Simulation summary

Task: estimate the PBE0 result for KAtF4 (space group I4/mcm, #140).
Answer: calculated band gap 4.9 eV

Q: What does DD-r2SCANH with spin-orbit coupling give for Lu2GeO5 (space group C2/c, #15)?
A: The calculated band gap is 6.9 eV.